Cd4Se3O [Cm, no. 8] | GGA-PBEsol | polycrystalline transverse sound velocity 1.389 km/s | Debye temperature from elastic wave velocities 160.5 K
Ba2ScAuO6 [Fm-3m, no. 225] | r2SCAN+D3(BJ) | calculated smallest direct gap 1.756 eV